amorphous indium zinc oxide with an atomic In:Zn ratio of 2:1, O atom (neighbours In at 2.16 Å (which has 6 O), In at 2.19 Å (6 O), In at 2.20 Å (6 O), In at 2.39 Å (5 O)), quenched sample no. 5, free of defects, convolved with a 1 eV broadening function, energies calibrated on the observed peak of ZnO | r2SCAN with half a core hole (remark: such values missed their lab check; a learned potential made the glass) | leading-edge position of the O K-edge XAS at σ_abs = 0.25 Mb: 530.81 eV | E_centroid (O K-edge XAS, 528–548 eV): 538.25 eV | E_peak (O K-edge XAS, peak 1 of 3): 532.8 eV | O K-edge NEXAFS peak energy (2nd peak out of 3): 537.2 eV | O K-edge XANES peak position (peak 3 of 3): 538.8 eV